rhombohedral Rh3Tl2S2 (R-3m)
functional: r²SCAN
plasma frequency: 3.0 eV
rms Fermi velocity: 0.32 ×10⁶ m/s
N(EF) for both spins: 0.62 per eV per atom
λ: 0.68
electron–phonon transport coupling constant λtr: 0.71
energy below which phonons contribute 50% of the transport coupling constant λtr: 10 meV

A15 Mo3Al (Pm-3n)
functional: r²SCAN
plasma frequency: 4.2 eV
rms Fermi velocity: 0.50 ×10⁶ m/s
ω_log: 25 meV
Allen–Dynes root-mean-square phonon frequency ω2: 26 meV
λ⟨(ħω)²⟩: 230 meV²
phonon energy at 50% of the integrated e-ph coupling strength λ: 24 meV

Mg3Pt2Au (P4/mmm)
functional: PBEsol+SOC
plasma frequency: 6.2 eV
rms Fermi velocity: 0.98 ×10⁶ m/s
ω_log: 10 meV
Allen–Dynes root-mean-square phonon frequency ω2: 16 meV
λ⟨(ħω)²⟩: 54 meV²
phonon energy at 50% of the integrated e-ph coupling strength λ: 8.5 meV

tetragonal TaNb2Mo3 (P4/mmm)
functional: r²SCAN
plasma frequency: 7.9 eV
rms Fermi velocity: 0.85 ×10⁶ m/s
ω_log: 20 meV
Allen–Dynes root-mean-square phonon frequency ω2: 22 meV
λ⟨(ħω)²⟩: 140 meV²
phonon energy at 50% of the integrated e-ph coupling strength λ: 23 meV

ScB4 (P4/mbm)
functional: r²SCAN
plasma frequency: 3.3 eV
rms Fermi velocity: 0.58 ×10⁶ m/s
N(EF) for both spins: 0.12 per eV per atom
λ: 0.35
electron–phonon transport coupling constant λtr: 0.37
energy below which phonons contribute 50% of the transport coupling constant λtr: 20 meV

orthorhombic HoAuAl (Pnma)
functional: r²SCAN
a-axis plasma energy: 2.8 eV
plasma frequency along the b axis: 4.6 eV
plasma frequency ωp along c: 3.2 eV

Heusler YAu2In (Fm-3m)
functional: r²SCAN
plasma frequency: 6.4 eV
rms Fermi velocity: 0.92 ×10⁶ m/s
ω_log: 5.7 meV
Allen–Dynes root-mean-square phonon frequency ω2: 8.5 meV
λ⟨(ħω)²⟩: 52 meV²
phonon energy at 50% of the integrated e-ph coupling strength λ: 4.9 meV

orthorhombic Ti3SiO (Cmcm)
functional: r²SCAN
plasma frequency: 3.1 eV
rms Fermi velocity: 0.36 ×10⁶ m/s
N(EF) for both spins: 0.36 per eV per atom
λ: 0.26
electron–phonon transport coupling constant λtr: 0.27
energy below which phonons contribute 50% of the transport coupling constant λtr: 30 meV